DFT results

Task: estimate the rev-vdW-DF2 result for the surface reaction SiH₃Cl* → SiH₃* + Cl* on CsCl-type RuSi (110), Ru/Si-terminated, carrying 14.4 Si per nm² beforehand (slab cell with a surface area of 0.97 nm²) (remark: not checked against measurements; the surface itself rearranges).
Answer: energy change of the surface reaction, each species adsorbed on its own -0.56 eV

Task: estimate the RPBE//rev-vdW-DF2 result for the reaction CHCHCHCC* + O* → CCHCHCC* + OH* on the Ir(100) surface (remark: not checked against measurements).
Answer: energy change of the surface reaction, each species adsorbed on its own 0.20 eV